DFT (r2SCAN) gives B5N2P2As (I-4m2) (-1% uniaxial strain along [001]) a min. optical phonon freq. at Γ (imag. as negative) of 169.2 cm⁻¹. hybrid DFT (HSE06) gives BaLaNO (R3m) (biaxially strained by +0.5% in the (10-10) plane) a min. optical phonon freq. at Γ (imag. as negative) of 55.45 cm⁻¹. SevenNet-0 (machine-learned potential) gives Ga2InAsS3 (Cm) a min. optical phonon freq. at Γ (imag. as negative) of 20.03 cm⁻¹. hybrid DFT (HSE06) gives Zn3PdAg (C2/c) a min. optical phonon freq. at Γ (imag. as negative) of 47.59 cm⁻¹.